Within ωB97M-V//ωB97X-D3(BJ), gaseous Nb(NH2)2 (name: diamidoniobium) is found to have a Nb 5s share of the extra electron's orbital in the relaxed anion of 69 %, a Nb 4d share of the extra electron's orbital in the relaxed anion of 20 %, a share of the extra electron's orbital in the relaxed anion that lies outside the free atoms' occupied shells of 8 % and a root-mean-square radius of the extra electron's orbital in the relaxed anion of 2.8 Å.